Calculated properties

DFT-HSE06 gives Ba on Hf's site next to a vacancy of O in monoclinic HfO2 (P21/c) (charge +1, spin 1/2, on the O site with 3 Hf at a mean 2.08 Å, about C1 symmetry) (remark: this charge is never the stable one) a total net spin on barium atoms of 0.03 electrons, a total net spin on hafnium atoms of -0.03 electrons and a total net spin on oxygen atoms of 1.00 electrons.